DFT results

- NNaZn (Pmn21): r²SCANh magnetic moment 0.0 Bohr magnetons per atom
- As3Mn2Na2O11 (P1): r²SCAN+U (remark: the magnetic order is undecided) magnetic moment 0.5 Bohr magnetons per atom
- BrLuS (Pmmn): r2SCAN magnetic moment 0.0 Bohr magnetons per atom
- U4CrSi3 (I4/mcm): r2SCAN (remark: the magnetic order is undecided) magnetic moment 0.0 Bohr magnetons per atom
- half-Heusler BiRhZr: r2SCAN magnetic moment 0.0 Bohr magnetons per atom
- LuAP (I41/a): HSE06 magnetic moment 0.0 Bohr magnetons per atom
- AsIrLaO (P4/nmm): r2SCAN magnetic moment 0.0 Bohr magnetons per atom
- spodiosite-type AsCa2ClO4: r2SCAN magnetic moment 0.0 Bohr magnetons per atom
- K2Cu2GeS4 (P1): HSE06 magnetic moment 0.0 Bohr magnetons per atom
- AgBi2Li5 (I-42d): PBE magnetic moment 0.0 Bohr magnetons per atom
- BI4Tl (I-4): r2SCAN magnetic moment 0.0 Bohr magnetons per atom
- Li3Si (P42/mnm): PBE magnetic moment 0.0 Bohr magnetons per atom
- ClO4PbRe (Pmn21): PBE magnetic moment 0.0 Bohr magnetons per atom
- AlBiTe3 (R3m): r²SCAN+rVV10 magnetic moment 0.0 Bohr magnetons per atom
- Br3TlZn (Pm-3m): r²SCAN+rVV10 magnetic moment 0.0 Bohr magnetons per atom
- CuMn2O6Sr (Cmmm): r²SCAN+U magnetic moment 0.5 Bohr magnetons per atom
- Cl3F10K3Sn5 (Cmcm): r²SCAN+rVV10 magnetic moment 0.0 Bohr magnetons per atom
- CuRbS3Zr (Cmcm): PBE magnetic moment 0.0 Bohr magnetons per atom
- Rb2PtSe5 (P21/m): r²SCAN+rVV10 magnetic moment 0.0 Bohr magnetons per atom
- B4CTi3 (P63/mmc): r2SCAN magnetic moment 0.0 Bohr magnetons per atom
- CuS2Y (Pnma): r²SCAN+rVV10 magnetic moment 0.0 Bohr magnetons per atom
- Ba2Bi2O2S3 (C2/m): r²SCAN+rVV10 magnetic moment 0.0 Bohr magnetons per atom
- CuH4O4Zn (P1): r²SCAN+rVV10 magnetic moment 0.0 Bohr magnetons per atom
- F12K2Mn3 (C222): r²SCAN+U magnetic moment 0.6 Bohr magnetons per atom